Simulation summary

When Sr2CoNbO6 (space group Fm-3m) is calculated with r²SCAN+U, the atomic volume is 11.7 Å^3/atom.
We ran r²SCAN+rVV10 on Ba2HfS4 (space group I4/mmm) and found that its calculated Kane energy at the minimum direct band gap is 0.00 eV.
We ran r²SCAN+rVV10 on VBO4 (space group I-4) and found that its magnetic moment per atom is 0.00 μ_B/atom.
Experiment gives ZnTiO3 (R-3) a band gap of 3.06 eV. We ran vdW-DF3-opt2 on ilmenite-type ZnTiO3 (space group R-3) and found that its calculated bandgap energy is 3.06 eV.
We ran r²SCAN+rVV10 with independent particles and HSE06's gap, where absorption reaches 1 per μm on SrCuSeF (space group P4/nmm) and found that its photon energy at α = 1 × 10⁴ cm⁻¹ is 2.63 eV.
We ran HSE06 hybrid DFT on Si6XeO12 (space group R-3) and found that its calculated bandgap energy is 7.50 eV.
We ran r²SCAN+rVV10 on LiTi2(PO4)3 (space group R-3c) and found that its ΔEf is -2.81 eV per atom.
We ran r²SCAN+rVV10 on PrPt2B2C (space group I4/mmm) and found that its maximum plasma frequency over all directions is 5.23 eV and its plasma frequency anisotropy (ωp,max − ωp,min) is 0.17 eV.
When V2BS (space group P63/mmc) is calculated with r2SCAN meta-GGA, the ΔEf is -0.83 eV per atom.
We ran r²SCAN+rVV10 on CsKI2F4 (space group C2/m) and found that its ΔEf is -2.02 eV per atom.
We ran r2SCAN meta-GGA on ThMn2Ge2 (space group I4/mmm) and found that its ΔEf is -0.60 eV per atom.
When ordered Ga0.5Al0.5Cl2 (space group I41/a) is calculated with r²SCAN+rVV10, the calculated direct band gap is 4.64 eV.